{"formula": "unsupported 5-cation-layer HfO₂ (111) slab cleaved from the monoclinic P21/c phase", "case": "exchange of one O for 2 F on both faces, 4 per face per 49 Å² cell", "xc": "LDA on r²SCAN+rVV10 geometries", "remark": "not checked against measurements", "specific surface energy (mean of both faces, relative to the crystal and free HF and H2O at 0 K) [J m-2]": -0.79, "ΔE vs. bulk m-phase (P21/c) and free HF and H₂O at 0 K [meV per cation]": -238.2, "E(products) − E(reactants) per O replaced by 2 F when the clean slab reacts with HF and liberates H₂O [eV]": -1.842, "magnitude of the vacuum-level step across the film [eV]": 0.00}
{"formula": "pristine Ru(0001)", "case": "reaction Hf(NMe2)4 → C8H23HfN4* + H* (by C-H scission; Hf(NMe2)4 = tetrakis(dimethylamido)hafnium) at a full inhibitor layer of benzenethiol (bound by PhSH → C6H5* + S* + ½ H2; 1.9 per nm²), less one molecule per cell,, at a gas pressure of 10 Pa, in a 1.57 nm² simulation cell", "xc": "transition-state theory on rev-vdW-DF2//r²SCAN+rVV10", "remark": "not checked against measurements; assumes that the H is carried off; with estimated vibrations", "log10(net TOF / s⁻¹) at 150 °C, without competing reactions": 4.1, "log10(net TOF / s⁻¹) at 250 °C, without competing reactions": 2.6, "log10(net TOF / s⁻¹) at 350 °C, without competing reactions": 1.2}
{"formula": "Ge–H bond cleavage in the germanium cluster model Ge(GeH₃)₂(OH)-H by HF₂⁻ in aqueous solution", "case": "3 extra explicit H2O, [etchant] = 1 M, direct, adduct-free alternative to the lowest pathway found", "xc": "PBE0-D3(BJ)/SMD//B3LYP-D4", "remark": "this method missed its lab check; ωB97M-V's barriers for Ge and SiGe are far above those from measured etch rates", "ΔG‡ at 25 °C (maximum rise in G from the reactants or any prior minimum) [kJ mol⁻¹]": 119.8}
{"formula": "InGaZnO₄ in a low-density amorphous state at 5.24 g/cm³", "case": "Ga atom (neighbours O at 1.82, 1.85 and 1.87 Å; nearest metal Zn at 2.81 Å; 1.49 Å from the defect) with the most spin in its sphere at an O vacancy (charge +1; the missing O was bonded to 1 In, 1 Ga and 1 Zn; nearest metals Ga at 1.5 Å, Zn at 2.0 Å, In at 2.4 Å, Zn at 3.0 Å and In at 3.6 Å)", "xc": "DFT-r2SCAN", "remark": "a learned potential made the glass; this form is never the stable one in HSE06", "s-channel spin population in the atom's projector augmented-wave sphere [electrons]": 0.079, "p spin population ρp inside the atom's PAW sphere [electrons]": 0.096, "d-orbital spin population in the atom's PAW sphere [electrons]": 0.011}